Computed values

At the r2SCAN level, Bi substituting for Se (site 1 of 2) in a sheet of Zr3S2Se4 (1 in 12) shows an energy of substitution of 2.99 eV.